Simulation summary

Formula, Symmetry, Functional, Result
ordered HfTa0.5Nb0.5C2, #10, r2SCAN meta-GGA, elastic constant (C46) 27.3 GPa
Mo2RhIr5, #38, r2SCAN meta-GGA, elastic constant (C11) 681 GPa; elastic constant (C12) 205 GPa; elastic constant (C13) 212 GPa; elastic constant (C22) 634 GPa; elastic constant (C23) 210 GPa; elastic constant (C33) 624 GPa
DyCo3B2, #191, r2SCAN meta-GGA, elastic constant (C11) 407 GPa; elastic constant (C12) 100 GPa; elastic constant (C13) 134 GPa; elastic constant (C33) 343 GPa; elastic constant (C44) 145 GPa
Y8Ag2Zn, C2/m, r2SCAN meta-GGA, elastic constant (C46) 0.0 GPa
YCoP, #109, r2SCAN meta-GGA, elastic constant (C11) 195 GPa; elastic constant (C12) 75.7 GPa; elastic constant (C13) 95.3 GPa; elastic constant (C33) 227 GPa; elastic constant (C44) 62.4 GPa; elastic constant (C66) 68.2 GPa
LaAuSi2, #63, r2SCAN meta-GGA, elastic constant (C11) 162 GPa; elastic constant (C12) 81.8 GPa; elastic constant (C13) 52.8 GPa; elastic constant (C22) 186 GPa; elastic constant (C23) 76.9 GPa; elastic constant (C33) 155 GPa
C9H10N4O4, #2, r2SCAN+rVV10, elastic constant (C11) 24.0 GPa; elastic constant (C12) 9.8 GPa; elastic constant (C13) 14.3 GPa; elastic constant (C22) 17.1 GPa; elastic constant (C23) 9.6 GPa; elastic constant (C33) 31.7 GPa
Y7Ir2S2, #44, r2SCAN meta-GGA, elastic constant (C11) 134 GPa; elastic constant (C12) 59.8 GPa; elastic constant (C13) 60.1 GPa; elastic constant (C22) 130 GPa; elastic constant (C23) 42.4 GPa; elastic constant (C33) 92.6 GPa
ordered Sr0.5Ca0.5ZnSi, #164, r2SCAN meta-GGA, elastic constant (C11) 151 GPa; elastic constant (C12) 22.1 GPa; elastic constant (C13) 30.5 GPa; elastic constant (C33) 73.4 GPa; elastic constant (C44) 40.3 GPa; elastic constant (C14) 3.5 GPa
SrNi5P3, #63, r2SCAN meta-GGA, elastic constant (C11) 259 GPa; elastic constant (C12) 77.9 GPa; elastic constant (C13) 116 GPa; elastic constant (C22) 298 GPa; elastic constant (C23) 98.0 GPa; elastic constant (C33) 256 GPa
Dy3CuGeS7, #173, r2SCAN meta-GGA, elastic constant (C11) 134 GPa; elastic constant (C12) 42.8 GPa; elastic constant (C13) 56.1 GPa; elastic constant (C33) 67.4 GPa; elastic constant (C44) 41.1 GPa
TiMnCo2Ir2Ga2, #115, r2SCAN meta-GGA, elastic constant (C11) 346 GPa; elastic constant (C12) 94.7 GPa; elastic constant (C13) 176 GPa; elastic constant (C33) 268 GPa; elastic constant (C44) 132 GPa; elastic constant (C66) 51.4 GPa
Zr3Ga7, #12, r2SCAN meta-GGA, elastic constant (C11) 154 GPa; elastic constant (C12) 59.5 GPa; elastic constant (C13) 81.0 GPa; elastic constant (C22) 192 GPa; elastic constant (C23) 75.0 GPa; elastic constant (C33) 194 GPa
TiV3Mo3, #2, r2SCAN meta-GGA, elastic constant (C45) -9.4 GPa; elastic constant (C46) -18.9 GPa; elastic constant (C56) 0.2 GPa
Pd5Pt3, #166, r2SCAN meta-GGA, elastic constant (C11) 318 GPa; elastic constant (C12) 174 GPa; elastic constant (C13) 155 GPa; elastic constant (C33) 321 GPa; elastic constant (C44) 52.7 GPa; elastic constant (C14) 21.6 GPa
CaCu6Sn2, #123, r2SCAN meta-GGA, elastic constant (C11) 155 GPa; elastic constant (C12) 27.5 GPa; elastic constant (C13) 64.6 GPa; elastic constant (C33) 150 GPa; elastic constant (C44) 41.7 GPa; elastic constant (C66) 9.1 GPa